Simulation summary

formula  space group  system  theory  result
Cd5SSeTe3  #8  (001)-plane biaxial strain: +3%  HSE06  longest distance from Cd to its first shell of neighbours 2.880 Å; strain normal to the (001) plane -3.994 %
CdHgZn3Se5  #44  (001)-plane biaxial strain: +2%  r2SCAN  longest distance from Cd to its first shell of neighbours 2.648 Å; strain normal to the (001) plane -2.611 %
Mg2Cd3S3Se2  #44  uniaxially strained by -1% along [001]  HSE06  longest distance from Cd to its first shell of neighbours 2.641 Å; mean transverse strain 0.406 %
Sr2CdGeN  #11  (001)-plane biaxial strain: -1%  r2SCAN  longest distance from Cd to its first shell of neighbours 2.168 Å; strain normal to the (001) plane 0.742 %